First-principles data

Compound; Space group; System; Theory; Computed band gap [eV]; experimental value
FeAg3; Pm-3m; fixed AlAg3 cell; GGA-PBE; 0.00; -
Mg2OsH6; Fm-3m; +2% biaxial strain in the (111) plane; optB88-vdW; 3.33; -
NbW2MoS8; P3m1; -1.5% biaxial strain parallel to (0001), zero out-of-plane strain; rev-vdW-DF2; 0.00; -
ordered PbTe0.5S0.5; R-3m; -; HSE06; 1.07; -
Li2HCl; R-3m; under uniaxial strain of +2% in the [1-100] direction; PBE0@PBE; 5.56; -
Sr2CoTeO6; I4/m; -; WC; 0.00; -
ordered In0.5Ga0.5S0.25Se0.75; P3m1; (0001) in-plane biaxial strain of -3%; r²SCAN+rVV10; 1.53; -
NiAs-type NiTe; P63/mmc; (0001) in-plane biaxial strain of +1%; vdW-DF-cx; 0.00; -
Rb2TeO3; C2/m; -; GGA-PBEsol; 3.53; -
Cd2SSe; P4/mmm; -; GGA-PBEsol; 0.00; -
ordered Al0.25Ga0.75P; P-43m; (001) in-plane biaxial strain of -2.4%; GW (G0W0@PBEsol); 1.79; -
Pd2CuPb; P-6m2; at 4 GPa; WC; 0.00; -
AlBN2; P3m1; (0001) in-plane biaxial strain of -1.6%; GW (G0W0@PBEsol); 5.34; -
zinc-blende ZnSe; F-43m; +3.6% biaxial strain in the (001) plane; PBEsol0; 2.38; unstrained ZnSe (F-43m): band gap = 2.7 eV (bulk)
Pb3HfTi2O9; P4mm; -; r²SCAN; 2.15; -
Na2Pt; P63/mmc; (10-10) in-plane biaxial strain of +1.5%; GGA-PBE; 0.00; -